Computed values

Within PBE, a freestanding sheet of KBiCl₄ (remark: doubtful) is found to have an electron effective mass m* of 0.64 m0.
Within r2SCAN, Ti2SiGe [Pmmm] is found to have a mean density of states in a window of roughly ±0.2 eV centred on E_F of 0.538 states/eV per atom.
A freestanding sheet of In₆Se₅S (in-plane ε_xx = ε_yy = -1%) was studied in r2SCAN (remark: doubtful), where its hole eff. mass (directional harmonic avg.) equals 4.519 m0.
Within PET-OMat-S (machine-learned potential), Cd3ZnSe4 [P3m1] is found to have a formation energy of -0.63 eV/atom.